First-principles data

We ran r2SCAN on HSE06 geometries on the hydrogen–yttrium complex (H<sub>i</sub>–Y<sub>Al</sub>) in corundum (Al<sub>2</sub>O<sub>3</sub>) (charge 0, spin 1/2, about C1 symmetry, nucleus: O with 4 Al at 1.86 to 1.98 Å and 1 H at 2.01 Å, 2.01 Å from the atom with the most spin) (remark: this charge is never the stable one; in a test radical the isotropic part was over 25% off the all-electron value) and found that its ¹⁷O Fermi contact term is -45.5 MHz and its ¹⁷O anisotropic hfi parameter (A∥ − a)/2 is -10.6 MHz. When the tantalum–chlorine complex (TaZr–ClO) in baddeleyite (ZrO<sub>2</sub>) (charge +1, spin 1/2, on the O site with 3 Zr at a mean 2.09 Å, about C1 symmetry, nucleus: O with 1 Ta at 2.03 Å and 3 Zr at 2.17 to 2.30 Å, 2.03 Å from the atom with the most spin) is calculated with PBEsol on HSE06 geometries, the ¹⁷O Fermi contact term is 0.84 MHz, the ¹⁷O anisotropic hfi parameter (A∥ − a)/2 is -8.12 MHz, the ¹⁷O NQCC is -0.97 MHz and the local spin population from Voronoi analysis is 0.069 electrons.